Calculated properties

HSE run on monoclinic hafnium dioxide (No. 14), complex formed by a La-on-Hf substitution and an interstitial Li atom, charge +1, spin 1/2, about C1 symmetry, nucleus: Hf with 7 O at 1.99 to 2.26 Å, 2.23 Å from the atom with the most spin finished: ∫(ρ↑ − ρ↓) dV over the atom's Voronoi cell = -0.013 electrons, l = 0 projected spin population in the atom's PAW sphere = -0.001 electrons, p-projected spin magnetization within the atom's PAW sphere = -0.001 electrons, integrated d spin density inside the atomic PAW sphere = -0.013 electrons